Calculated properties

Within rev-vdW-DF2, SiHCH3 adsorbed on Cu(111) is found to have a shortest Si-Cu distance (adsorbate Si, surface Cu) of 2.28 Å, a shortest H-Cu distance (adsorbate H, surface Cu) of 1.71 Å, a C–H bond length in the adsorbate of 1.10 Å, a C–Si bond length in the adsorbate of 1.88 Å and a Si–H bond length in the adsorbate of 1.62 Å.